formula, theory, remark, log10 of the desorption rate constant in s⁻¹ at 200 °C, log10 of the desorption rate constant in s⁻¹ at 300 °C, log10 of the desorption rate constant in s⁻¹ at 400 °C
SiCl3CH3 on tetragonal MoSi2(112) with Si termination, detailed balance with unit sticking on optB88-vdW//rev-vdW-DF2, the same calculation in rev-vdW-DF2 missed its lab check on binding energies, 10.9, 11.7, 12.2
adsorbed SiBr3CH3 on Mo(110), detailed balance with unit sticking on r2SCAN+rVV10//rev-vdW-DF2, the same calculation in rev-vdW-DF2 missed its lab check on binding energies, 5.3, 7.2, 8.5